r2SCAN run on BaHCl₂ (#10) finished: bulk modulus = 33 GPa
EAM (force field) run on Ag4Al3 (R3) finished: bulk modulus = 108 GPa
SevenNet-0 (machine-learned potential) run on Mn₂ZrWO₈ (#65) (remark: not the ground state) finished: bulk modulus = 142 GPa
r2SCAN run on Ge₇C (#215) finished: bulk modulus = 85 GPa
EAM (force field) run on MgTiNi (P4/nmm) finished: bulk modulus = 70 GPa
PBEsol run on CoNi₃Ag₂Al₆ (#107) finished: bulk modulus = 145 GPa
PBEsol run on Ba₂Ta₁₅O₃₂ (#148) finished: bulk modulus = 136 GPa
r2SCAN run on Ru₅Ni₃ (#156) finished: bulk modulus = 282 GPa
PET-OMat-S (machine-learned potential) run on Hf₂Pd₃Ag (#99) finished: bulk modulus = 143 GPa
PBEsol run on Mg₃WN₃ (#63) finished: bulk modulus = 142 GPa
SevenNet-0 (machine-learned potential) run on Y₃Sc₂InN₆ (#65) finished: bulk modulus = 177 GPa
PET-MAD-S 1.6+D3(BJ) (machine-learned potential) run on SrPtTe (#63) finished: bulk modulus = 68 GPa